Simulation summary

ordered Ge0.125Si0.875 (C2/m), +1.5% biaxial strain in (010), no Poisson relaxation / HSE06@PBE / computed minimum direct energy gap: 1.189 eV
In3AlB2N6 (P31m) / DFT-PBE / electron effective mass: 0.15 m₀
rock-salt scandium nitride (Fm-3m), -2.25% biaxial strain in (001), no Poisson relaxation / DFT-PBE / avg. NN distance r_NN: 2.202 Å / minimum distance from N to its nearest neighbors: 2.202 Å / first-shell N bond distance (max.): 2.253 Å
Sr2PbTiO6 (P4/mmm) / DFT-PBEsol (remark: without LO-TO splitting) / top zone-centre optical mode: 769 cm-1
cubic perovskite barium titanate / DFT-PBE / computed minimum direct energy gap: 1.935 eV [experimental value: band gap = 3.41 eV (thermal gap from high-temperature equilibrium conductivity (above 600 C), conductivity minimum vs PO2)]
WMo2C3 (P-6m2), +1% axial strain in the [1-100] direction / DFT (r2SCAN) / length of lattice vector a: 2.935 Å / lattice constant c: 8.472 Å / crystallographic density D_x: 10.88 g/cm3 / avg. NN distance r_NN: 2.198 Å / minimum distance from C to its nearest neighbors: 2.197 Å / first-shell C bond distance (max.): 2.209 Å
B2NP (R3m), -1.6% biaxial strain in the (0001) plane / PET-OMAD-S (machine-learned potential) / lowest zone-center optical phonon frequency (negative if imaginary): 280.6 cm-1
Cr2PAs (P-6m2) / r2SCAN+rVV10 / net magnetization: 1.35 Bohr magnetons per atom
TiCrB (P-62m) / rev-vdW-DF2 (remark: doubtful: it includes the strain energy of another functional's geometry) / ΔE_f: -0.46 eV per atom
Sc2GeSiO7 (Cm) / DFT (LDA) (remark: doubtful: it includes the strain energy of another functional's geometry) / ΔE_f: -3.22 eV per atom
BC2N (Pmm2) / DFT (LDA) / volume: 5.8 Å3/atom
Co5Ag2Cu (P3m1), (0001)-plane biaxial strain: -1.5% / EAM (force field) / volume: 12.7 Å3/atom